| compound | space group | case | theory | remark | result |
|---|---|---|---|---|---|
| OH-terminated amorphous SiO$_{2}$ (4.1 OH nm⁻²) | - | reaction [C4H9O3P]H* + Ru(EtCp)(dmpd) → [C4H9O3P]Ru(EtCp)* + Hdmpd (Ru(EtCp)(dmpd) = (2,4-dimethylpentadienyl)(ethylcyclopentadienyl)ruthenium) at a full inhibitor layer of butylphosphonic acid (bound by BuPO3H2 + OH* → PC4H10O3* + H2O; 3.4 per nm²), 1.45 nm² supercell, gas pressure 10 Pa | transition-state theory on rev-vdW-DF2//r²SCAN+rVV10 | not checked against measurements; a higher saddle may lie on the way; an unconfirmed saddle; one patch of a glass that a learned potential made; the slab has a lower form; with estimated vibrations | E$_{a}$(from adsorbed state, 250 °C) in the Arrhenius rate law 1.68 eV; log10 k$_{fwd}$ (k$_{fwd}$ in s⁻¹, adsorbed reactant) at 250 °C -1.9; log10 of the backward rate constant (s⁻¹) at 250 °C 1.2; log10 of the forward rate per site in s⁻¹ at 250 °C, ignoring the reverse reaction -10.9 |
| one Cu atom on a substrate-free 1H-MoTe$_{2}$ single layer with an isolated Te vacancy in the upper atomic plane of Te | - | - | RPBE on r²SCAN+rVV10 geometries | the same calculation in r2SCAN+rVV10 missed its lab check | adsorption energy at the most stable site, relative to the isolated atom (positive = bound) 2.68 eV; energy of the lowest-energy site referenced to the adatom on the pristine sheet -1.92 eV |
| clean Ru(0001) surface | - | surface Ru atom (bonded to H and 9 Ru; level with the adsorbate-free surface's top heavy atom; one of 2 alike) beside reacted HexSH (split into C6H13S (on Ru) and H (on Ru)), coverage 0.99 × 10¹⁴ cm⁻² | r²SCAN on r²SCAN+rVV10 geometries | other products may be lower | ground-state q$_{Bader}$(Ru) 0.02 e; Bader charge on core-ionised Ru, counting the hole's positive charge -0.26 e |
| bixbyite In$_{2}$O$_{3}$ | Ia$\bar{3}$ | Fe on the In site, charge +2, spin 3/2, on the In site with 6 O at a mean 2.18 Å, about S6 symmetry, nucleus: O with 1 Fe at 1.91 Å and 3 In at 2.25 to 2.33 Å, 1.91 Å from the atom with the most spin, mean of 6 alike | HSE06 | - | ¹⁷O principal hyperfine coupling constant (smallest in magnitude) 6.08 MHz; principal component of A(¹⁷O) with the second-largest magnitude -11.5 MHz; ¹⁷O principal hyperfine coupling constant (largest in magnitude) -12.8 MHz; A$_{iso}$^core(¹⁷O) -2.53 MHz |
| a-Si$_{3}$N$_{4}$ slab terminated by NH$_{2}$ (4.3 nm⁻²) and NH (4.3 nm⁻²) | - | reaction [C2H4S2]H* + HfCl4 → [C2H4S2]HfCl3* + HCl at a full inhibitor layer of 1,2-ethanedithiol (bound by ethanedithiol + NH2* → C2H5S2* + NH3; 3.4 per nm²), less one molecule per cell,, simulation cell cross-section 1.16 nm² | r²SCAN+rVV10 | one patch of a glass that a learned potential made; the reference layer relaxed to a lower form; the slab has a lower form | reacting H–Cl bond distance at the saddle point 1.37 Å; reacting Hf–S bond distance at the saddle point 2.45 Å; reacting S–H bond distance at the saddle point 1.97 Å; reacting Hf–Cl bond distance at the saddle point 3.24 Å |
| RhSi (rhodium silicide) | Pnma | freestanding 0.64 nm thick membrane with (001) surface orientation, made, 8 atomic layers thick, terminated on each side by Si 0.93 Å above the next Rh plane before relaxation, current in the [100] direction at 300 K | RPBE on rescaled r²SCAN geometries | not checked against measurements | ballistic conductance per unit width 2.66 G₀/nm; ballistic conductance per unit area 0.320 ×10¹⁵ S/m²; ballistic G/A as a fraction of the bulk value 2.77; conductivity normalised by its bulk value at the same constant τ 4.70 |
| a Ga dangling bond (backed by two As and one O) with Si in place of the Ga near the interface of Al2O3 on cation-terminated In0.5Ga0.5As(001) | - | 0.4 Å into the In0.5Ga0.5As from interface 1, the upper cation-terminated (001) face of In0.5Ga0.5As against Al2O3 | TASK | one site in one model; one charge is only metastable; a nearby site is lower; a lower state of another sort isn't counted; the same calculation in HSE06 missed its lab check | 0/-2 trap level above the In$_{0.5}$Ga$_{0.5}$As valence band edge 1.44 eV |
| gas-phase reaction Pt(CO)4 → Pt(CO)3 + CO | - | - | a collision-limit estimate on ωB97M-V//PBE0-D3(BJ) | not checked against measurements; at the collision or kT/h limit | upper limit of log10 k∞ (k∞ in s⁻¹) at 300 °C 13.1; upper limit of log10 k∞ (k∞ in s⁻¹) at 400 °C 13.1 |
| Sn + I system (two neutral atoms in free space) | - | lowest electronic state obtained, classical binary collision, repulsive part of the potential only, energy in the centre-of-mass frame | scalar-relativistic MP2 | not checked against measurements | σ$_{MT}$(E = 100 eV) 5.80 Å²; σ$_{MT}$(E = 300 eV) 3.73 Å² |
| gaseous TaMeCl2 | - | name: dichloro(methyl)tantalum | binary-encounter-Bethe (BEB) theory on Hartree-Fock orbitals with an ωB97M-V threshold | not checked against measurements; Hartree-Fock's electronic state may differ from DFT's; a ground state's spin is unsure | maximum total EI cross section 13.9 Å²; peak position of the electron-impact ionization cross section 70 eV |
| gaseous RuOF3 | - | name: trifluorooxoruthenium | ωB97X-D3(BJ) | - | minimum stockholder (Hirshfeld) spin population at an individual F atom 0.03; most positive spin population of an individual fluorine atom from Hirshfeld analysis 0.06 |
| reaction Cu(Me-amd)* → Cu(CH3NC(CH3)NCH2)* + H* on Cu(111) | - | Me-amd: N,N'-dimethylacetamidinate | RPBE//rev-vdW-DF2 | - | transition-state energy relative to the adsorbed reactant 1.03 eV; transition-state energy relative to the gas-phase reactant -0.44 eV |